Ru(C<sub>2</sub>H<sub>5</sub>)Cl(CO)<sub>3</sub> adsorbed on the Al/Ru-terminated RuAl(110) surface
functional: rev-vdW-DF2
remark: a ligand is bound by another atom than usual
shortest Ru-Al distance (adsorbate Ru, surface Al): 2.58 Å
shortest Ru-Ru bond length at the adsorbate/surface interface: 2.69 Å
shortest C-Ru distance (adsorbate C, surface Ru): 1.99 Å
shortest C-Al distance (adsorbate C, surface Al): 2.32 Å
shortest O-Ru distance (adsorbate O, surface Ru): 2.23 Å
shortest Cl-Ru distance (adsorbate Cl, surface Ru): 2.50 Å